formula & symmetry & system & theory & remark & intrinsic resistivity at 300 K [μΩ cm] \\
\hline
TiHfSi & P$\bar{6}$2m & - & r2SCAN meta-GGA & - & 27.6 \\
Co$_2$RhNb & P4/mmm & - & DFT (PBEsol) & - & 10.8 \\
ZrHf$_3$C$_2$N$_2$ & P4/mmm & - & r2SCAN meta-GGA & - & 15.4 \\
ZnGaHf & Imma & cell parameters taken from HfGaAl & DFT (PBEsol) & - & 27.3 \\
Ga$_3$NAs$_2$ & P3m1 & under 1.5 GPa pressure & DFT (PBEsol) & doubtful & 82.8 \\
TiNbGeSi$_3$ & C2 & cell parameters taken from HfTiGeSi$_3$ & r2SCAN meta-GGA & - & 15.1 \\
CuRu$_2$Mo$_3$ & P4/mmm & - & DFT (PBEsol) & - & 17.9 \\
AlIr$_2$Mg$_2$ & Immm & - & r2SCAN meta-GGA & - & 12.3 \\
Nb3TaMo4 & P4/mmm & - & DFT (PBEsol) & - & 4.5 \\
AlLa$_2$Si & Pmc2$_1$ & - & r2SCAN meta-GGA & - & 103.2 \\
In$_2$Al$_2$YLa & P$\bar{3}$m1 & - & DFT (PBEsol) & - & 59.1 \\
CuRu$_4$Ti$_3$ & R$\bar{3}$m & cell parameters taken from Ti$_3$Ru$_4$Al & DFT (PBEsol) & - & 33.6 \\
SnGaCo & F$\bar{4}$3m & - & r2SCAN meta-GGA & - & 14.2 \\
ZrTiNbN3 & P312 & - & r2SCAN meta-GGA & - & 50.2 \\
InMg$_2$ & I4/mmm & - & r2SCAN meta-GGA & - & 5.2 \\
InCuPtSc & F$\bar{4}$3m & cell parameters taken from ScPtPdIn & DFT (PBEsol) & - & 38.2 \\
Hf2ZnCd & P4/mmm & on the lattice of Hf2ZnIn & DFT (PBEsol) & - & 26.2 \\
RuZr$_2$Si$_2$ & Immm & - & r2SCAN meta-GGA & - & 38.9 \\
Ta2Mo3VC3 & P3m1 & - & DFT (PBEsol) & - & 25.8 \\
TiMoCN & P-3m1 & - & r2SCAN meta-GGA & - & 48.6 \\
ScPd2Sb & I4/mmm & - & r2SCAN meta-GGA & doubtful & 106.1 \\
ZnPdSr$_2$ & R3m & - & r2SCAN meta-GGA & - & 13.5 \\
GaAgZr$_2$ & P4/mmm & - & r2SCAN meta-GGA & - & 33.2 \\
Cu$_2$Si & Immm & - & r2SCAN meta-GGA & - & 9.4 \\